Formula	System	Functional	Remark	Result
gas-phase reaction CH3C(O)OH + cyclo[OSiH2OSiH2OSiH2OSiH2] → CH3C(O)OSiH2OSiH2OSiH2OSiH2OH	second reactant: a molecular model of a siloxane ring of four Si; surface modeled: silica	PW6B95-D3(BJ)//ωB97X-D3(BJ)	not checked against measurements	enthalpy of reaction at 298 K -10.5 kJ/mol
gas-phase reaction Zr(MeCp)2Me(OMe) + H2O → Zr(MeCp)Me(OH)(OMe) + MeCpH	-	ωB97M(2)//PBE0-D3(BJ)	not checked against measurements	reaction enthalpy at 298 K 33.8 kJ/mol
gas-phase reaction Al(CH3CH(CH3)O)(N(CH3)2)2 → Al(CH3CH(CH2)O)(N(CH3)2) + HN(CH3)2	-	ωB97M(2)//PBE0-D3(BJ)	not checked against measurements	reaction enthalpy at 298 K 170.7 kJ/mol
gas-phase reaction Al(iPr-amd)(CH3)2 → Al(iPr-amd)(CH3) + CH3	iPr-amd: N,N'-diisopropylacetamidinate	ωB97M-V//PBE0-D3(BJ)	not checked against measurements	reaction enthalpy at 298 K 373.8 kJ/mol
the gas-phase abstraction RuF5 + H → RuF4 + HF	-	CCSD(T)//ωB97X-D3(BJ)	the same calculation in ωB97M-V missed its lab check on transition metals' reaction enthalpies	enthalpy of reaction at 298 K -334.6 kJ/mol
gas-phase reaction NiCp2 + NH3 → NiCp(NH2) + CpH	-	PBE0-D3(BJ)	not checked against measurements	reaction enthalpy at 298 K 121.0 kJ/mol; ΔS_rxn at 298 K and 1 bar 52 J/(mol K)
gas-phase reaction Al(Me-amd)(CH3)2 → Al(Me-amd)(CH3) + CH3	Me-amd: N,N'-dimethylacetamidinate	optB88-vdW//PBE0-D3(BJ)	not checked against measurements	reaction enthalpy at 298 K 336.4 kJ/mol
the gas-phase reaction HN(CH3)2 → CH3NCH2 + H2	-	RPBE//PBE0-D3(BJ)	not checked against measurements	reaction enthalpy at 298 K 78.4 kJ/mol
the gas-phase protolysis RhCl3 + N2H4 → Rh(NH2NH)Cl2 + HCl	-	CCSD(T)//ωB97X-D3(BJ)	the same calculation in ωB97M-V missed its lab check on transition metals' reaction enthalpies; a ground state's spin is unsure	enthalpy of reaction at 298 K -115.5 kJ/mol
gas-phase reaction HfH4 + NH3 → HfH3(NH2) + H2	-	r2SCAN-D4//PBE0-D3(BJ)	not checked against measurements	reaction enthalpy at 298 K -143.2 kJ/mol
gas-phase reaction CH3CHCHCCH → CH2CCHCCH + H2	-	PBE0-D3(BJ)	not checked against measurements	reaction enthalpy at 298 K 194.8 kJ/mol; ΔS_rxn (298 K, 1 bar) 121 J/(mol K)
vapor-phase NH3 addition to RuO4 producing RuO2(NH2O)(OH)	-	ωB97M-V//ωB97X-D3(BJ)	not checked against measurements	enthalpy of reaction at 298 K -80.6 kJ/mol; Gibbs free energy of reaction at 100 °C and 1 bar -35.6 kJ/mol; Gibbs free energy of reaction at 200 °C and 1 bar -23.6 kJ/mol; Gibbs free energy of reaction at 300 °C and 1 bar -11.8 kJ/mol; Gibbs free energy of reaction at 400 °C and 1 bar -0.2 kJ/mol
gas-phase reaction SiBr3Cl → SiBr3 + Cl	-	ωB97M-V//PBE0-D3(BJ)	not checked against measurements	reaction enthalpy at 298 K 444.2 kJ/mol
gas-phase reaction BH2(nPr) → BH3 + propene	-	PBE0-D3(BJ)	not checked against measurements	reaction enthalpy at 298 K 144.2 kJ/mol; ΔS_rxn at 298 K and 1 bar 138 J/(mol K)
gas-phase reaction Mo(NMe2)4 + NH3 → Mo(NH2)(NMe2)3 + HNMe2	-	ωB97M(2)//PBE0-D3(BJ)	not checked against measurements	reaction enthalpy at 298 K 24.4 kJ/mol
gas-phase reaction RuO4 + Si(NH2)(OSiH3)3 → RuO3(OSi(OSiH3)3)(NH2)	second reactant: a molecular model of an amino group on oxide; surface modeled: silicon oxynitride	ωB97M-V//ωB97X-D3(BJ)	not checked against measurements; a species has a lower, rearranged form	enthalpy of reaction at 298 K 35.6 kJ/mol; Gibbs free energy of reaction at 100 °C and 1 bar 106.2 kJ/mol; Gibbs free energy of reaction at 200 °C and 1 bar 125.5 kJ/mol; Gibbs free energy of reaction at 300 °C and 1 bar 144.5 kJ/mol; Gibbs free energy of reaction at 400 °C and 1 bar 163.5 kJ/mol
reaction of Pt(CH2CHCH2)2 with Si2H6 to form Pt(CH2CHCH2)(SiH3) and SiH3CH2CHCH2 in the gas phase	-	r2SCAN-D4//ωB97X-D3(BJ)	not checked against measurements	enthalpy of reaction at 298 K 61.2 kJ/mol
gas-phase reaction AlMe2(O2CH) → AlHMe2 + CO2	-	ωB97M-V//PBE0-D3(BJ)	not checked against measurements	reaction enthalpy at 298 K 188.8 kJ/mol; reaction Gibbs energy, Δ_rG, at T = 298 K and p = 1 bar 141 kJ/mol; reaction Gibbs energy, Δ_rG, at T = 500 K and p = 1 bar 109 kJ/mol; reaction Gibbs energy, Δ_rG, at T = 700 K and p = 1 bar 77 kJ/mol
the gas-phase reaction SiH2Cl2 → SiHCl2 + H	-	RPBE//PBE0-D3(BJ)	not checked against measurements	reaction enthalpy at 298 K 346.5 kJ/mol
gas-phase reaction Si(CH3)2(N(CH3)2)2 + Si(NH2)4 → Si(CH3)2(NH2)(N(CH3)2) + Si(NH2)3(N(CH3)2)	second reactant: a molecular model of an amino group; surface modeled: silicon nitride	PBE0-D3(BJ)//ωB97X-D3(BJ)	not checked against measurements	enthalpy of reaction at 298 K 5.6 kJ/mol
gas-phase reaction Hf(NMe2)4 + H2S → Hf(NMe2)3(SH) + HNMe2	-	ωB97M-V//PBE0-D3(BJ)	not checked against measurements	reaction enthalpy at 298 K -40.3 kJ/mol; reaction Gibbs energy, Δ_rG, at T = 298 K and p = 1 bar -46 kJ/mol; reaction Gibbs energy, Δ_rG, at T = 500 K and p = 1 bar -51 kJ/mol; reaction Gibbs energy, Δ_rG, at T = 700 K and p = 1 bar -56 kJ/mol
metathesis reaction TiF4 + AlCl3 → TiClF3 + AlCl2F in the gas phase	-	PBE0-D3(BJ)//ωB97X-D3(BJ)	not checked against measurements	enthalpy of reaction at 298 K 5.7 kJ/mol
the gas-phase reaction CH3CH2OH + Si(O)(OSiH3)2 → Si(OH)(OSiH3)2(OCH2CH3)	second reactant: a molecular model of a silanone, which is an Si=O; surface modeled: silica	CCSD(T)//ωB97X-D3(BJ)	not checked against measurements	enthalpy of reaction at 298 K -304.6 kJ/mol
gas-phase insertion reaction of SiH2 with NbBr5 giving Nb(SiH2Br)Br4	-	CCSD(T)//ωB97X-D3(BJ)	the same calculation in ωB97M-V missed its lab check on transition metals' reaction enthalpies; the bond is only partly broken in the product	enthalpy of reaction at 298 K -234.0 kJ/mol